Simulation summary

Within TASK, CaAg2 (Imma) (remark: not checked against measurements) is found to have a ballistic conductance per unit area across the (111) plane of 0.522 ×10¹⁵ S/m² and an orientation-averaged ballistic conductance per unit area of 0.489 ×10¹⁵ S/m².
Within DFT-r2SCAN, CaCuSn intermetallic (Imm2) (r²SCAN geometry, a < c < b setting) is found to have a ballistic conductance per unit area across the (001) plane of 0.216 ×10¹⁵ S/m², a ballistic conductance per unit area across the (100) plane of 0.387 ×10¹⁵ S/m², a ballistic conductance per unit area across the (010) plane of 0.217 ×10¹⁵ S/m², a ballistic conductance per unit area across the (110) plane of 0.382 ×10¹⁵ S/m², a ballistic conductance per unit area across the (101) plane of 0.351 ×10¹⁵ S/m² and a ballistic conductance per unit area across the (011) plane of 0.219 ×10¹⁵ S/m².
yttrium platinum germanide (YPtGe2) (Immm) (crystal structure from r²SCAN, cell edges a, b, c in order of increasing length) was studied in DFT-HSE06, where its ballistic conductance per unit area across the (001) plane equals 0.253 ×10¹⁵ S/m², its ballistic conductance per unit area across the (100) plane equals 0.341 ×10¹⁵ S/m², its ballistic conductance per unit area across the (010) plane equals 0.190 ×10¹⁵ S/m², its ballistic conductance per unit area across the (110) plane equals 0.322 ×10¹⁵ S/m², its ballistic conductance per unit area across the (101) plane equals 0.340 ×10¹⁵ S/m² and its ballistic conductance per unit area across the (011) plane equals 0.221 ×10¹⁵ S/m².